Calculated properties

Q: What does r2SCAN with half a core hole give for an O atom (neighbours Zn at 1.95 Å (which has 4 O), Zn at 1.97 Å (4 O), In at 2.13 Å (6 O), In at 2.21 Å (6 O)) in a-In–Ga–Zn–O with cation ratio In:Ga:Zn = 2:1:1 (defect-free, quenched sample 5, 1 eV broadening, energy scale calibrated to ZnO's measured peak) (remark: such values missed their lab check; a learned potential made the glass)?
A: The onset of the O K-edge absorption (where the cross-section reaches 0.25 Mb) is 532.07 eV, the centroid of the O K-edge absorption (over 528 to 548 eV) is 538.62 eV, the peak energy of the O K-edge absorption (1st of 3 peaks) is 534.7 eV, the peak energy of the O K-edge absorption (2nd of 3 peaks) is 538.5 eV and the peak energy of the O K-edge absorption (3rd of 3 peaks) is 546.9 eV.

Task: estimate the LAK with a full core hole on r2SCAN geometries result for an O atom (neighbours Ga at 1.87 Å (which has 4 O), In at 2.09 Å (6 O), In at 2.22 Å (6 O)) in amorphous InGaZnO4 (defect-free, quenched sample 8, 1 eV broadening, energy scale calibrated to ZnO's measured peak) (remark: such values missed their lab check; a learned potential made the glass).
Answer: onset of the O K-edge absorption (where the cross-section reaches 0.25 Mb) 531.49 eV, centroid of the O K-edge absorption (over 528 to 548 eV) 538.53 eV, peak energy of the O K-edge absorption (1st of 3 peaks) 533.2 eV, peak energy of the O K-edge absorption (2nd of 3 peaks) 536.9 eV and peak energy of the O K-edge absorption (3rd of 3 peaks) 545.3 eV

Task: estimate the r2SCAN with half a core hole result for the O atom (of those within 4 Å) whose 1s level changes most at an O vacancy (charge 0) in a-In–Ga–Zn–O with cation ratio In:Ga:Zn = 2:1:3 (remark: such values missed their lab check; a learned potential made the glass; some sites may ionize in a larger cell; some sites include a lasting rearrangement of the glass).
Answer: onset of the O K-edge absorption (where the cross-section reaches 0.25 Mb, with 1 eV broadening, calibrated to ZnO's measured peak, mean over the 5 sites where it's bonded to 1 In, 1 Ga and 2 Zn) 531.72 eV, centroid of the O K-edge absorption (over 528 to 548 eV, with 1 eV broadening, calibrated to ZnO's measured peak, mean over 27 sites) 538.59 eV, centroid of the O K-edge absorption (over 528 to 548 eV, with 1 eV broadening, calibrated to ZnO's measured peak, lowest of 27 sites) 538.16 eV, centroid of the O K-edge absorption (over 528 to 548 eV, with 1 eV broadening, calibrated to ZnO's measured peak, highest of 27 sites) 539.24 eV, scatter (1σ) of the centroid of the O K-edge absorption (over 27 sites) 0.24 eV and centroid of the O K-edge absorption (over 528 to 548 eV, with 1 eV broadening, calibrated to ZnO's measured peak, mean over the 3 sites where it's bonded to 2 In and 1 Ga) 538.56 eV

Task: estimate the r2SCAN with a full core hole result for an O atom (neighbours Ga at 1.90 Å (which has 5 O), Zn at 1.90 Å (4 O), Zn at 1.95 Å (4 O)) in a-GaZnO (Ga:Zn = 2:1) (defect-free, quenched sample 2, 1 eV broadening, energy scale calibrated to ZnO's measured peak) (remark: such values missed their lab check; a learned potential made the glass).
Answer: onset of the O K-edge absorption (where the cross-section reaches 0.25 Mb) 532.00 eV, centroid of the O K-edge absorption (over 528 to 548 eV) 538.54 eV, peak energy of the O K-edge absorption (1st of 3 peaks) 535.2 eV, peak energy of the O K-edge absorption (2nd of 3 peaks) 538.7 eV and peak energy of the O K-edge absorption (3rd of 3 peaks) 545.0 eV